First-principles data

- CFeO2Sr in P4/mmm, tetragonal: rev-vdW-DF2 cell volume per atom 11.7 Å³ per atom
- ordered Zr0.5Ti0.5CoAs in P-4m2, tetragonal: GGA-PBEsol cell volume per atom 15.1 Å³ per atom
- ordered Ga0.5Al0.5N in P3m1, trigonal, +1% [0001] uniaxial strain: revPBE+D3(BJ) cell volume per atom 10.9 Å³ per atom
- Pt3CoSi4 in Pm: GGA-PBE cell volume per atom 14.4 Å³ per atom
- Fe2Pd3Pt3 in P4mm, tetragonal: SevenNet-l3i5 (machine-learned potential) cell volume per atom 14.9 Å³ per atom
- Ga2PAs in P3m1: r²SCAN cell volume per atom 21.7 Å³ per atom
- KS2Ti in R-3m, rhombohedral: GGA-PBEsol (remark: doubtful) cell volume per atom 19.9 Å³ per atom
- AgAu2CuNa12O8 in Amm2, orthorhombic: MACE-MPA-0 (machine-learned potential) cell volume per atom 18.3 Å³ per atom
- ZnAl2GeO6 in P-6m2: LDA cell volume per atom 10.0 Å³ per atom
- Fe2Pd in P-3m1: GGA-PBEsol cell volume per atom 12.7 Å³ per atom
- N3Nb2Zr in C2/m, monoclinic: MACE-MPA-0 (machine-learned potential) cell volume per atom 11.5 Å³ per atom
- Mo2SSe2Te in P3m1: LDA cell volume per atom 19.8 Å³ per atom